| formula | space group | system | method | calculated band gap E_g [eV] |
|---|---|---|---|---|
| FeCo₄Ge | - | (100) slab, thickness t ≈ 15 Å (ordered-cell indices), Pt substitution at the outermost Co sites | GGA-PBEsol | 0.0 |
| NbPt₂Pd₆ | C2/m | - | r2SCAN+SOC | 0.0 |
| V₉W (100) | P2₁/m | thickness t = 14.0 Å | r²SCAN | 0.0 |
| ordered Mg₀.₈Zn₀.₂Rh (110) | P4/mmm | thickness t = 4.3 Å | r²SCAN | 0.0 |
| CaCo₂SiP (100) | I4mm | thickness t = 5.7 Å | HSE | 0.0 |
| KZnP (11-20) | P6₃/mmc | thickness t = 8.1 Å | HSE | 2.1 |
| ordered Zr₀.₅Ti₀.₅PtPd₂ | P4/mmm | - | GGA-PBEsol | 0.0 |
| Mg₃HfNi₄ (110) | P4/mmm | thickness t = 4.3 Å | HSE | 0.0 |
| elemental lithium | - | (0001) slab, thickness of about 15 Å, with substitution of the outermost Li by Mg | HSE12 | 0.0 |
| tin sesquiselenide | P-3m1 | two-dimensional (2D) nanosheet, 1-layer slab | HSE12s | 0.0 |
| PtNiGa | P-1 | - | HSE | 0.0 |
| PdAuIn₂ | - | (110) slab, thickness of about 12 Å, with substitution of the outermost In by Sb | HSE | 0.0 |
| CsLiCd₃O₄ (010) | Cm | thickness t = 5.6 Å | GGA-PBEsol | 1.0 |
| ordered CdS₀.₅Se₀.₅ | I-42d | - | r²SCAN | 1.2 |
| Pb₅CdS₆ | C2/m | - | SCAN | 1.1 |
| SrZn₂ | P6₃/mmc | - | HSE12s | 0.0 |
| ordered InP₀.₇₅Sb₀.₂₅ (11-20) | R3m | thickness t = 6.4 Å | HSE | 1.1 |
| PtCu2 | I41/amd | (001) surface, 11.1 Å film | optB88-vdW | 0.0 |
| Cs₂CaCl₂I₂ (100) | I4/mmm | thickness t = 13.5 Å | HSE03 | 4.4 |
| ordered Sc₀.₅In₀.₅N (11-20) | P3m1 | thickness t = 5.3 Å | HSE | 1.8 |
| Sc5Ag4In | P4/mmm | (110) surface, 4.8 Å film | DFT-LDA | 0.0 |
| ordered PbS₀.₅Se₀.₂₅Te₀.₂₅ (10-10) | R-3m | thickness t = 5.0 Å | r²SCAN | 1.2 |
| TaNiB | Cmcm | - | r2SCAN+rVV10 | 0.0 |
| TiTa₂NbC₄ (110) | P4/mmm | thickness t = 11.0 Å | HSE | 0.0 |